bismuth trifluoride (space group R-3, No. 148) by r²SCAN+rVV10 (remark: without LO-TO splitting) → highest zone-center phonon 434 cm⁻¹
HgOSc3 (space group Pm-3m, No. 221) by r2SCAN meta-GGA → volume 17 Å³ per atom